With r²SCAN+rVV10, we obtain for a C atom (in CH3Al; bonded to 3 H and Al) of the adsorbed product of the step AlMe2* → AlMe* + Me* (earlier: AlMe3 monomer dissociates at its bond to Me) on clean Cu(111) (coverage 1.14 per nm²) (remark: the product may have lower forms) a bond length C-H of 1.09 Å, a bond length C-Al of 1.95 Å and a height above the adsorbate-free surface's top heavy atom of 3.8 Å.
Calculations on an O monovacancy neighboring C replacing O in monoclinic HfO2 (on the O site with 4 Hf neighbours at a mean 2.20 Å and the O site with 3 Hf neighbours at a mean 2.08 Å, net spin 0 μB at charge +2 and 1 μB at charge +1, in a metastable form at charge +1) with HISS (remark: it has rearranged away from the named sites; one charge is never the lowest (negative U); such values missed their lab check) yield a relaxation energy (charge +2, from the geometry of charge +1) of 1.52 eV and a relaxation energy (charge +1, from the geometry of charge +2) of 1.23 eV.